Calculated properties

Q: What does TASK give for an O vacancy near the interface of SiO2 on relaxed Si0.5Ge0.5(001) (0.0 Å into the amorphous SiO2 from interface 1, at a site bonded to 2 Si) (remark: one site in one model; shallow levels aren't counted)?
A: The sole stable charge state within the Si0.5Ge0.5 band gap is 0.00 e.